formula, symmetry, functional, remark, mean electron mass [m_e]
Pb3ZnSTe2Se, Pm, GGA-PBEsol, -, 0.20
Cu4La3SbO4S2Se2, "I4mm, no. 107", GGA-PBEsol, doubtful, 0.55
Sn2ZnO3, "Pmn21, no. 31", HSE06+D3(BJ), -, 0.43
InGeO3, "P-31m, no. 162", r2SCAN-L, -, 0.25
BeHgZn2S4, "R3m, no. 160", GGA-PBEsol, -, 0.16
Sr4SbBr5, C2/m, optB88-vdW, -, 0.29
Bi4Sb2Se4S2Te3, "P-1, no. 2", r2SCAN+D3(BJ), -, 0.15
Rb3TlTa2S2Br10, "Pmm2, no. 25", r²SCAN, -, 1.28